DFT results

At the PBE+D3(BJ) level, TiW3S3Se5 (space group P3m1, No. 156) shows a mean atomic volume of 19.1 A^3/atom.